At the HSE06 hybrid DFT level, N_O defect near the interface between amorphous SiO2 and the amorphous InGaZnO4 beneath it (5.5 Å from interface 1 in a-SiO2, coordinated by 2 Si) (remark: one site in one model; includes a wider rearrangement of the stack; not converged with the cell's size; an unsure charge correction; this method missed its lab check) shows an ε(+5/+3) − E_VBM, a-InGaZnO4 of 0.32 eV, an EC − Et (+5/+3, a-InGaZnO4) of 2.31 eV, an ε(+5/+3) − E_VBM, a-SiO2 of 1.06 eV, an EC − Et (+5/+3, a-SiO2) of 6.41 eV, an ε(+3/+2) − E_VBM, a-InGaZnO4 of 1.09 eV and an EC − Et (+3/+2, a-InGaZnO4) of 1.53 eV. At the HSE06 hybrid DFT level, a complex of a Ga vacancy and added H near the a-HfO2/a-InGaZnO4 heterointerface (distance from interface 1 into the amorphous InGaZnO4: 1.0 Å) (remark: one site in one model; includes a wider rearrangement of the stack; an unsure charge correction; its depth differs with its charge; this method missed its lab check) shows an ε(+3/+1) − E_VBM, a-InGaZnO4 of 1.29 eV. According to HISS, N_O defect near the interface between amorphous Al2O3 and the amorphous InGaZnO4 beneath it (1.4 Å from interface 2 in a-Al2O3, coordinated by 3 Al) (remark: one site in one model; the same calculation in HSE06 missed its lab check) has an ε(0/-1) − E_VBM, a-InGaZnO4 of 2.90 eV.